compound & functional & magnetic moment per atom [μ_B/atom] \\
\hline
post-spinel NaO4Ru2 & DFT (r2SCAN) & 0.00 \\